DFT results

[DFT (PBEsol)] GeSc2Te4 [I-4m2, tetragonal] (remark: without LO-TO splitting): maximum zone-center phonon frequency (no LO-TO splitting) = 218 cm⁻¹
[GAM] HfCuSiP [P4/nmm] (remark: without LO-TO splitting): maximum zone-center phonon frequency (no LO-TO splitting) = 427 cm⁻¹
[DFT (PBEsol)] Zn2Ga3AlO8 [R-3m, rhombohedral] (remark: without LO-TO splitting): maximum zone-center phonon frequency (no LO-TO splitting) = 698 cm⁻¹
[HSE06 hybrid DFT] KTiTe2 [R3m, rhombohedral] (remark: without LO-TO splitting): maximum zone-center phonon frequency (no LO-TO splitting) = 252 cm⁻¹
[PET-OMat-S (machine-learned potential)] CoIn2Ni2 [I4mm, tetragonal] (remark: without LO-TO splitting): maximum zone-center phonon frequency (no LO-TO splitting) = 199 cm⁻¹
[DFT-LDA] CrAu3 [Pm-3m] (remark: without LO-TO splitting): maximum zone-center phonon frequency (no LO-TO splitting) = 189 cm⁻¹
[DFT (PBEsol)] Sc4InSnC2 [P-6m2, hexagonal] (remark: without LO-TO splitting): maximum zone-center phonon frequency (no LO-TO splitting) = 544 cm⁻¹
[DFT (PBEsol)] Li2Ga2S3Te [C2] (remark: doubtful; without LO-TO splitting): maximum zone-center phonon frequency (no LO-TO splitting) = 371 cm⁻¹
[MACE-MPA-0 (machine-learned potential)] Al3HfRh8 [P3m1, trigonal] (remark: without LO-TO splitting): maximum zone-center phonon frequency (no LO-TO splitting) = 344 cm⁻¹
[SevenNet-l3i5 (machine-learned potential)] Ta2CoAg [Pmm2, orthorhombic] (remark: without LO-TO splitting): maximum zone-center phonon frequency (no LO-TO splitting) = 200 cm⁻¹
[SevenNet-0 (machine-learned potential)] AuPF6 [C2/c] (remark: doubtful: it relaxed to a cell whose proportions differ from the given one's by over 8%; without LO-TO splitting): maximum zone-center phonon frequency (no LO-TO splitting) = 904 cm⁻¹
[MACE-MPA-0 (machine-learned potential)] Co5Ru4Ni [P3m1, trigonal] (remark: without LO-TO splitting): maximum zone-center phonon frequency (no LO-TO splitting) = 250 cm⁻¹
[PET-OMat-S (machine-learned potential)] CsIO3 [R3m], -2.4% biaxial strain in the (0001) plane, other dimensions held (remark: without LO-TO splitting): maximum zone-center phonon frequency (no LO-TO splitting) = 735 cm⁻¹
[PET-OMat-S+D3(BJ) (machine-learned potential)] Rb2AuCuTe2 [C2/m, monoclinic] (remark: without LO-TO splitting): maximum zone-center phonon frequency (no LO-TO splitting) = 261 cm⁻¹
[DFT (PBEsol)] Rb2NbO3F [I4mm, tetragonal] (remark: without LO-TO splitting): maximum zone-center phonon frequency (no LO-TO splitting) = 784 cm⁻¹
[PET-OMAD-S+D3(BJ) (machine-learned potential)] C40H60N2O6 [P-1, triclinic], at 2 GPa (remark: without LO-TO splitting): maximum zone-center phonon frequency (no LO-TO splitting) = 3148 cm⁻¹